Calculated properties

| crystal | system | method | remark | net W loading per cycle at T = 200 °C [atoms/nm²] | net W loading per cycle at T = 300 °C [atoms/nm²] | net W loading per cycle at T = 400 °C [atoms/nm²] |
|---|---|---|---|---|---|---|
| thermal ALD of W on W(110) from WF6, then Si2H6 | doses: 10 Pa for 2 s then 100 Pa for 10 s, with 5 s purges | a mean-field microkinetic model on RPBE//rev-vdW-DF2 (worse than guessing on published processes) | this model missed its lab check; some by-products' volatility is assumed; self-limited growth | 9.9 | 9.6 | 8.1 |